Calculated properties

When Ge1 S3 Y4 in I4/mmm is calculated with r2SCAN, the average interband contribution to Im(ε) in the 800–2500 nm range is 5.5.

We ran r2SCAN on MgFe6Ge4 in R-3m and found that its occupation n_3d per Fe atom is 6.8, its barycentre of the filled part of the Fe 3d band referenced to the Fermi energy is -2.99 eV, its occupation n_4s per Ge atom is 1.5, its barycentre of the filled part of the Ge 4s band referenced to the Fermi energy is -9.68 eV, its occupation n_4p per Ge atom is 3.4 and its barycentre of the filled part of the Ge 4p band referenced to the Fermi energy is -4.24 eV.

When Bi1 Li2 S4 Y1 in P2/m is calculated with HSE06, the computed direct band gap is 3.01 eV, the computed band gap including spin-orbit coupling is 2.00 eV and the computed direct band gap with SOC is 2.46 eV.

When Na2 Np1 Pb3 S6 in C2/m is calculated with r²SCAN+rVV10, the E_f is -1.19 eV per atom.

When Fe1 Ge1 Ni3 in C2/c is calculated with r2SCAN, the average QTAIM charge of Fe is 0.50 e, the average QTAIM charge of Ni is -0.17 e and the average QTAIM charge of Ge is 0.00 e.

When Ge1 Ta1 Te6 in C2/m is calculated with r²SCAN+rVV10, the minimum germanium–tellurium bond distance d_min is 2.69 Å, the minimum germanium–tantalum bond distance d_min is 2.71 Å, the minimum tantalum–tellurium bond distance d_min is 2.86 Å and the distance between nearest tellurium atoms is 2.93 Å.

We ran r2SCAN on Bi1 C2 Nb4 S1 in P6̄m2 and found that its electric field gradient (EFG) Vzz at sulfur nuclei is 2.41 ×10²¹ V/m², its quadrupole asymmetry parameter for sulfur is 0.00, its absolute value of the nuclear quadrupole coupling constant of sulfur is 4.05 MHz and its highest ν_NQR(S) is 2.03 MHz.

When F6 Pt1 Sr1 in R3̄m is calculated with HSE06, the computed VBM–CBM gap is 4.79 eV.

We ran r2SCAN on Br1 Nd1 O1 in P4/nmm and found that its average electron effective mass is 0.96 mₑ.

When Co1 Sb2 Ti4 in I4/mcm is calculated with r2SCAN, the electric field gradient (EFG) Vzz at titanium nuclei is 2.34 ×10²¹ V/m², the quadrupole asymmetry parameter for titanium is 0.15, the absolute value of the nuclear quadrupole coupling constant of titanium is 14.0 MHz, the highest ν_NQR(Ti) is 2.99 MHz, the electric field gradient (EFG) Vzz at cobalt nuclei is 0.80 ×10²¹ V/m² and the quadrupole asymmetry parameter for cobalt is 0.00.

When Mg1 Zr1 in Pmmn is calculated with r2SCAN, the occupation n_4d per Zr atom is 3.3 and the barycentre of the filled part of the Zr 4d band referenced to the Fermi energy is -1.32 eV.

We ran r2SCAN on Sc2PtAl in Pmm2 and found that its occupation n_3d per Sc atom is 1.9, its barycentre of the filled part of the Sc 3d band referenced to the Fermi energy is -2.30 eV, its occupation n_5d per Pt atom is 8.9, its barycentre of the filled part of the Pt 5d band referenced to the Fermi energy is -3.75 eV, its occupation n_3p per Al atom is 2.6 and its barycentre of the filled part of the Al 3p band referenced to the Fermi energy is -2.66 eV.

When Ga1 Mn3 in P4mm is calculated with r2SCAN, the magnetic moment is 0.00 μ_B/atom. Experimentally, Ga1 Mn3 (tetragonal D0_22, I4/mmm) has a saturation moment per atom of 0.25 μB (approximate value).

When Al1 W1 Zr1 in R3̄m is calculated with r2SCAN, the distance between nearest tungsten atoms is 2.66 Å, the distance between nearest aluminum atoms is 2.68 Å, the minimum tungsten–aluminum bond distance d_min is 2.68 Å, the minimum zirconium–aluminum bond distance d_min is 3.04 Å and the minimum zirconium–tungsten bond distance d_min is 3.10 Å.

We ran r²SCAN+rVV10 on Se6 Sr1 Ta3 in P6₃/mcm and found that its density of states at the Fermi level with spin-orbit coupling is 0.37 per eV per atom.

When Cd1 Hg2 Ti1 in P4/mmm is calculated with r2SCAN, the 3d-projected local density of states at the Fermi level per eV per titanium atom is 1.48, the 5d-projected local density of states at the Fermi level per eV per mercury atom is 0.020 and the 4d-projected local density of states at the Fermi level per eV per cadmium atom is 0.010.

We ran r2SCAN on Ca3 F2 Sn1 in Cmcm and found that its average electron effective mass is 0.65 mₑ.

When Al1 Co2 Fe2 In1 Ti2 in P4̄m2 is calculated with r2SCAN, the average interband contribution to Im(ε) in the 800–2500 nm range is 39.

We ran r²SCAN+rVV10 on C₁₀H₈Br₂Cl₂CuN₂ in P2₁/c and found that its absolute value of the nuclear quadrupole coupling constant of copper is 47.0 MHz, its highest ν_NQR(Cu) is 23.5 MHz, its electric field gradient (EFG) Vzz at bromine nuclei is 77.3 ×10²¹ V/m², its quadrupole asymmetry parameter for bromine is 0.07, its absolute value of the nuclear quadrupole coupling constant of bromine is 577 MHz and its highest ν_NQR(Br) is 289 MHz.

When Br5 Cs2 I1 Tc1 in I4mm is calculated with r²SCAN+rVV10, the minimum technetium–bromine bond distance d_min is 2.53 Å, the minimum technetium–iodine bond distance d_min is 2.72 Å and the minimum cesium–bromine bond distance d_min is 3.80 Å.

When F1 Ni1 O2 in P1̄ is calculated with r²SCAN+U+rVV10, the 44 component of the elastic stiffness tensor in Voigt notation is 12.5 GPa, the 55 component of the elastic stiffness tensor in Voigt notation is 16.5 GPa, the 66 component of the elastic stiffness tensor in Voigt notation is 46.3 GPa, the 14 component of the elastic stiffness tensor in Voigt notation is 0.3 GPa, the 15 component of the elastic stiffness tensor in Voigt notation is -0.5 GPa and the 16 component of the elastic stiffness tensor in Voigt notation is 0.0 GPa.

When Hf1 Ni2 Ti1 in R3̄m is calculated with r2SCAN, the ρλ figure of merit along the worst transport axis is 23.3 ×10⁻¹⁶ Ω m².

We ran r2SCAN on C1 Cu1 Hf2 in Cmcm and found that its 5d-projected local density of states at the Fermi level per eV per hafnium atom is 0.67, its 3d-projected local density of states at the Fermi level per eV per copper atom is 0.097 and its 2p-projected local density of states at the Fermi level per eV per carbon atom is 0.11.

We ran r²SCAN+rVV10 on Cd1 I4 Li2 in I4̄ and found that its ΔE(VB1–VB2) is 0.00 eV.